DFT results

At the r2SCAN+U level, CsNiPdF5 in Imma (at 300 K) shows a cubic-to-harmonic force ratio in percent at classical thermal displacements of 21, a 100 × τ_4ph⁻¹/τ_total⁻¹ for heat-carrying modes of 29 and a wave-like tunneling share of κ_L in percent of 38.
According to r2SCAN+rVV10, GaSe in P-6m2 (at 600 K) has a cubic-to-harmonic force ratio in percent at classical thermal displacements of 24, a 100 × τ_4ph⁻¹/τ_total⁻¹ for heat-carrying modes of 17 and a wave-like tunneling share of κ_L in percent of 1.
At the r2SCAN+rVV10 level, BaSr2Sb2 in P-3m1, trigonal (600 K) shows a cubic-to-harmonic force ratio in percent at classical thermal displacements of 28, a 100 × τ_4ph⁻¹/τ_total⁻¹ for heat-carrying modes of 12 and a wave-like tunneling share of κ_L in percent of 12.
At the r2SCAN level, MgTa2O6 in P42/mnm (at 300 K) shows a cubic-to-harmonic force ratio in percent at classical thermal displacements of 14, a 100 × τ_4ph⁻¹/τ_total⁻¹ for heat-carrying modes of 13 and a wave-like tunneling share of κ_L in percent of 8.
At the r2SCAN+rVV10 level, SrBi2Se4 in R-3m, rhombohedral (600 K) shows a cubic-to-harmonic force ratio in percent at classical thermal displacements of 29, a 100 × τ_4ph⁻¹/τ_total⁻¹ for heat-carrying modes of 15 and a wave-like tunneling share of κ_L in percent of 20.
At the r2SCAN+U level, AlVSbO6 in P42nm (at 300 K) shows a cubic-to-harmonic force ratio in percent at classical thermal displacements of 12, a 100 × τ_4ph⁻¹/τ_total⁻¹ for heat-carrying modes of 2 and a wave-like tunneling share of κ_L in percent of 2.
According to r2SCAN, Cu2ZnSnSeS3 in P1, triclinic (300 K) has a cubic-to-harmonic force ratio in percent at classical thermal displacements of 22, a 100 × τ_4ph⁻¹/τ_total⁻¹ for heat-carrying modes of 16 and a wave-like tunneling share of κ_L in percent of 1.
At the r2SCAN level, K2NaAlO3 in Cmme, orthorhombic (300 K) shows a cubic-to-harmonic force ratio in percent at classical thermal displacements of 19, a 100 × τ_4ph⁻¹/τ_total⁻¹ for heat-carrying modes of 11 and a wave-like tunneling share of κ_L in percent of 12.
According to r2SCAN+rVV10, LaMg3As3 in R-3, rhombohedral (600 K) has a cubic-to-harmonic force ratio in percent at classical thermal displacements of 27, a 100 × τ_4ph⁻¹/τ_total⁻¹ for heat-carrying modes of 6 and a wave-like tunneling share of κ_L in percent of 9.
According to r2SCAN+rVV10, GeSb in C2/m (at 300 K) has a cubic-to-harmonic force ratio in percent at classical thermal displacements of 16, a 100 × τ_4ph⁻¹/τ_total⁻¹ for heat-carrying modes of 7 and a wave-like tunneling share of κ_L in percent of 1.
At the r2SCAN level, AgZnIrF6 in P-31c, trigonal (300 K) shows a cubic-to-harmonic force ratio in percent at classical thermal displacements of 20, a 100 × τ_4ph⁻¹/τ_total⁻¹ for heat-carrying modes of 16 and a wave-like tunneling share of κ_L in percent of 19.
At the r2SCAN+rVV10 level, GaGeAsSe in P3m1, trigonal (600 K) shows a cubic-to-harmonic force ratio in percent at classical thermal displacements of 23, a 100 × τ_4ph⁻¹/τ_total⁻¹ for heat-carrying modes of 15 and a wave-like tunneling share of κ_L in percent of 1.